At the r2SCAN+rVV10 level, K₄O(SO₄) in Cmc2₁, #36 shows a G-modulus of 7 GPa and a Young's modulus of 19 GPa.

According to PBEsol, the (001) surface of LaTi3TaN5 in Pmmn has a work function of 1.6 eV.